Calculated properties

Q: What does r²SCAN+rVV10 give for the reaction O-H* + O-Sn(OMe)3* → (O)2Sn(OMe)2* + MeOH (later ligand exchange; following O-H* + Sn(OMe)4 → O-Sn(OMe)3* + MeOH; the grafted Sn is bonded to one O and one OH of the surface) on OH-terminated amorphous SiO2 (4.1 OH nm⁻²) (calculated in a cell of 1.45 square nanometers) (remark: one patch of a glass that a learned potential made)?
A: The saddle-point distance R(H···O) of the bond formed in the reaction is 1.32 Å, the saddle-point distance R(O···H) of the bond broken in the reaction is 1.13 Å, the saddle-point distance R(Sn···O) of the bond broken in the reaction is 2.08 Å and the TS imaginary frequency (lower bound) is 547 cm⁻¹.

Q: What does r²SCAN on HSE06 geometries give for a Ta atom occupying a Hf lattice site (Ta_Hf) in hafnium zirconium oxide (HfZrO4) [#7] (polar orthorhombic phase, Hf and Zr in alternate (001) planes, charge 0, spin 1/2, about C1 symmetry, nucleus: Zr with 7 O at 2.04 to 2.26 Å, 3.46 Å from the atom with the most spin) (remark: hardly checked against measurements for such a metal; the isotropic part lacks core polarization; in a test radical the isotropic part was over 25% off the all-electron value)?
A: The ⁹¹Zr anisotropic hyperfine coupling constant b (A∥ = a + 2b) is -0.54 MHz.

Task: estimate the r²SCAN ΔSCF result for In on Hf's site next to Ti on Hf's site in monoclinic HfO2 [P21/c] (charge -1, atom: Ti with 7 O at 1.83 to 2.40 Å, part of the defect) (remark: such values missed their lab check, which had only other elements).
Answer: Ti 2p BE shift referenced to the titanium-on-hafnium defect with charge 0 -0.31 eV, initial-state component of the Ti 2p XPS chemical shift, referenced to titanium substituting for hafnium in the 0 charge state -0.38 eV and final-state contribution to the Ti 2p core-level shift relative to Ti on the Hf site in charge state 0 0.07 eV

Task: estimate the r²SCAN on r²SCAN+rVV10 geometries result for a surface Ir atom (bonded to O and 9 Ir, and to C of the adsorbate; 1.0 Å below the adsorbate-free surface's top heavy atom) beside intact adsorbed CoCp(CO)2 on Ir(111) with a quarter monolayer of O adsorbed at fcc hollows in a (2×2) pattern (0.98 nm⁻² coverage) (remark: at best metastable, as a reacted form is lower; a bond of the surface opens).
Answer: ground-state Bader charge of Ir 0.28 e and Bader charge on Ir in the core-hole state, including the charge of the hole 0.11 e

Task: estimate the PBEsol on HSE06 geometries result for F on O's site next to Nb on Zr's site in monoclinic ZrO2 [P21/c] (charge 0, spin 1, on the O site with 3 Zr at a mean 2.09 Å, about C1 symmetry, nucleus: O with 3 Zr at 2.14 to 2.24 Å and 1 Nb at 2.18 Å, 2.18 Å from the atom with the most spin).
Answer: a_iso(¹⁷O) 2.73 MHz, anisotropic part b of the ¹⁷O hyperfine interaction (A∥ = a_iso + 2b) 1.50 MHz, ¹⁷O quadrupole coupling constant -1.57 MHz and integrated spin magnetization in the atom's Voronoi volume 0.060 electrons

Task: estimate the DFT-r2SCAN result for an O atom (bonded to 2 In and 1 Ga; 3.06 Å from the defect) at interstitial H (charge +1; as a hydroxyl; nearest metals In at 2.5 Å, Ga at 2.7 Å, In at 2.7 Å, In at 2.8 Å and Ga at 2.9 Å) in amorphous In-Ga oxide (In:Ga = 1:1) (remark: not checked against measurements; a learned potential made the glass; without the cell's charged background, about 0.2 eV higher per unit of positive charge; with the core hole its sign may differ).
Answer: initial-state O 1s core-level binding energy shift relative to the O average in the defect-free film -0.34 eV and defect-induced initial-state shift in the O 1s binding energy of the same atom 0.08 eV

Task: estimate the DFT-HSE06 result for a La atom occupying an Al lattice site (La_Al) in alpha-Al2O3 (most stable geometry for each charge state) (remark: the supercell may bias an open shell's anisotropy; not checked against measurements).
Answer: formation energy shift per percent of tensile biaxial (001) strain, q = +2, at EF = EV -388 meV/%, strain sensitivity of the defect formation energy under [100] uniaxial tensile stress, signed minimum over orientations (q = +2, Fermi level at VBM) -158 meV/% and formation energy change per unit tensile strain under [100] uniaxial stress, highest value over orientations, q = +2, EF at the valence band maximum -101 meV/%

Q: What does DFT-r2SCAN give for Y diffusion along the (10-11)[1-210] symmetric tilt grain boundary in hcp Ru (remark: this method missed its lab check)?
A: The energy penalty for substitutional occupancy by Y relative to its most stable state there is 0.00 eV and the relative energy of the substitutional Y–vacancy pair on Ru sites, referenced to the most stable Y state there is 0.98 eV.

Task: estimate the HSE06 ΔSCF on r²SCAN geometries result for the Si–Sc complex (Si_Ga–Sc_Ga) in gallium nitride (GaN) (charge +1, atom: N with 1 Si at 1.75 Å, 2 Ga at 1.99 to 2.00 Å and 1 Sc at 2.12 Å, 1.8 Å from the defect) (remark: such values missed their lab check).
Answer: N 1s core-level shift relative to the perfect crystal 0.51 eV

Task: estimate the rev-vdW-DF2 result for the splitting of surface-bound AlCl3 into surface-bound AlCl2 and Cl on the Al/Ir-terminated (110) face of IrAl already carrying 3.9 adsorbed aluminum atoms per square nanometer (1.02 nm² of surface per periodic cell) (remark: this method missed its lab check on clean surfaces' barriers).
Answer: saddle-point energy with respect to the gaseous reactant -1.44 eV

Task: estimate the LAK on r²SCAN geometries result for a Ga atom (bonded to 5 O; 3.93 Å from the defect) at interstitial H (charge -1; as H on metal; nearest metals Ga at 1.6 Å, Ga at 2.3 Å, Ga at 3.0 Å, Ga at 3.1 Å and Ga at 3.2 Å) in a-Ga2O3 (remark: such values missed their lab check; a learned potential made the glass; usually not the lowest form at this charge).
Answer: ⁷¹Ga quadrupole coupling constant (C_Q) -24.8 MHz

Q: What does r²SCAN+rVV10 give for the band of the Si-H stretch of SiH2 bonded to two O (the lower in wavenumber of 2 such; one mode per cell) at the reacting site after the step O-H* + O-SiH2(NEt2)* → (O)2SiH2* + HNEt2 (earlier: SiH2(NEt2)2 binds at O-H and loses NEt2 as HNEt2) on amorphous InGaZnO4 with 6.9 OH per nm² (1.2 nm² cell) (remark: one small patch, and a learned potential made the glass; the product may have lower forms)?
A: The avg. bond length (stretching bonds) is 1.499 Å and the Cartesian spring constant between the bonded atoms along the internuclear axis is 14.5 eV/Å².

Q: What does r²SCAN ΔSCF on r²SCAN+rVV10 geometries give for a surface Ti atom (bonded to 5 N, and to Al of the adsorbate; 0.1 Å below the adsorbate-free surface's top heavy atom) beside the adsorbed product of the step AlCl3 → AlCl2* + Cl* on clean TiN(100) (0.86 nm⁻² coverage) (remark: its lab check passed, but had no case like this; the product may have lower forms)?
A: The Ti 2p3/2 relative binding energy (substrate line set to zero) is -0.06 eV, the initial-state contribution to the Ti 2p3/2 core-level shift relative to the substrate peak is -0.21 eV and the final-state contribution to the Ti 2p3/2 core-level shift relative to the substrate peak is 0.15 eV.

Task: estimate the transition-state theory with Eckart tunneling on r²SCAN-D4//ωB97X-D3(BJ) result for the gas-phase reaction Si(CH3)4 + CH3CH2OH → Si(CH3)3(OCH2CH3) + CH4 (remark: the same calculation in ωB97M-V missed its lab check on rates).
Answer: log10 k_HPL at 100 °C (k in cm³/molecule/s) -38.8, log10 k_HPL at 200 °C (k in cm³/molecule/s) -33.6, log10 k_HPL at 300 °C (k in cm³/molecule/s) -30.2 and log10 k_HPL at 400 °C (k in cm³/molecule/s) -27.9

Q: What does DFT-r2SCAN give for Ar trapped at a vacancy of Al in CoAl [Pm-3m] (Ar next to 8 Co and 6 Al) (remark: run without spin, though r2SCAN would give the crystal moments)?
A: The Bader charge on Ar is -0.26 e and the Bader atomic volume of argon is 13.2 Å3.

Task: estimate the HSE06-D3(BJ)//r²SCAN+rVV10 with a ωB97M-V cluster correction result for the etch step (*N)2Si(OH)2 + HF(g) → (*N)SiF(OH)2 + *NH (HF breaking the Si-N back bond; once the site has reacted with 1 H2O; the site also has a dative bond to *NH2) on β-Si3N4(0001) with 6.0 NH2 and 6.0 NH per nm² (1.50 nm² cell) (remark: not checked against measurements; includes the relief of any strain from the step before; other bonds change too).
Answer: reaction energy ΔEr (product relative to isolated reactants) -1.82 eV